DFT results

Cs3Ca2CdBr9 (P-3m1, No. 164) by r2SCAN+rVV10 shifted to the HSE06 gap => refractive index at long wavelengths 1.78, electronic permittivity 3.16, refractive index at 589 nm 1.81, birefringence at long wavelengths 0.000, birefringence at 589 nm 0.000, Abbe number 32
SrCuN (Pnma) by r2SCAN shifted to the HSE06 gap => refractive index at long wavelengths 2.75, electronic permittivity 7.57, refractive index at 589 nm 3.30, birefringence at long wavelengths 0.186, birefringence at 589 nm 0.882, onset of direct absorption at 1 per μm 1.24 eV